DFT results

Ir(100) deposited on SnO(001); r2SCAN+rVV10; smallest cross-interface atomic separation: 2.83 Å; interface dipole potential step ΔV: 1.37 eV
Fm-3m CaF2(110) on Fd-3m Co3O4(110); r2SCAN+rVV10; work of separation per unit area: 1.20 J/m^2; smallest cross-interface atomic separation: 1.96 Å; interface dipole potential step ΔV: -1.86 eV
NiAl(110)/baddeleyite-type HfO<sub>2</sub>(111) interface; r2SCAN+rVV10 with HSE06 band edges; barrier height Φ<sub>Bn</sub>: 1.67 eV
GeSn (Sn fraction 0.09375)/GaAs<sub>0.4375</sub>P<sub>0.4375</sub>Sb<sub>0.125</sub> heterojunction, (110) orientation, at the in-plane lattice constant of GaAs; HSE06 + spin-orbit coupling; valence band discontinuity ΔE<sub>v</sub> (positive if higher in Ge<sub>0.90625</sub>Sn<sub>0.09375</sub>): 0.758 eV; calculated band gap of Ge<sub>0.90625</sub>Sn<sub>0.09375</sub>: 0.366 eV; calculated band gap of GaAs<sub>0.4375</sub>P<sub>0.4375</sub>Sb<sub>0.125</sub>: 1.458 eV
Fd-3m LiZn(110) on P6/mmm TaB2(10-11); r2SCAN+rVV10; work of separation per unit area: 2.28 J/m^2; smallest cross-interface atomic separation: 2.28 Å; work function of LiZn minus that of TaB<sub>2</sub>: -0.61 eV
GaN covered by Ge<sub>0.6</sub>Sc<sub>0.4</sub>O<sub>1.8</sub>; r²SCAN (remark: a learned potential made the glass); gate insulator density ρ<sub>ins</sub>: 3.742 g cm⁻³; high-frequency dielectric constant of the insulator: 3.105
Sr<sub>3</sub>Sn<sub>2</sub>O<sub>7</sub>(100) deposited on BaTe<sub>3</sub>(001); r2SCAN+rVV10; work of separation per unit area: 0.38 J/m^2; smallest cross-interface atomic separation: 2.21 Å; interface dipole potential step ΔV: -1.76 eV
HfGeTe<sub>4</sub>(010) on top of CsO(011); r2SCAN+rVV10 with HSE06 band edges; valence band discontinuity ΔE<sub>v</sub> (positive if higher in HfGeTe<sub>4</sub>): 0.47 eV; conduction band discontinuity ΔE<sub>c</sub> (positive if higher in HfGeTe<sub>4</sub>): -2.10 eV
AlGaN<sub>2</sub>(010) deposited on TiC(100); r2SCAN+rVV10 (remark: this method missed its lab check); out-of-plane static dielectric constant of the film material (bulk value): 8.62; electronic contribution to the film material's bulk dielectric constant along the normal: 4.74
Bi<sub>2</sub>GeTe<sub>4</sub>(0001) deposited on GaP(110); r2SCAN+rVV10; work of separation per unit area: 0.29 J/m^2; smallest cross-interface atomic separation: 3.19 Å; interface dipole potential step ΔV: -0.33 eV
V<sub>2</sub>GaC(0001)/InGaZnO<sub>4</sub>(11-20) contact; r2SCAN+rVV10 with HSE06 band edges (remark: this method failed a lab check: a barrier's change between two metals on one substrate); barrier height Φ<sub>Bn</sub>: -0.18 eV; barrier height Φ<sub>Bp</sub>: 3.16 eV
CrN(100) on top of RbCl(100); r2SCAN+rVV10 with HSE06 band edges; valence band discontinuity ΔE<sub>v</sub> (positive if higher in CrN): 3.06 eV; conduction band discontinuity ΔE<sub>c</sub> (positive if higher in CrN): -1.62 eV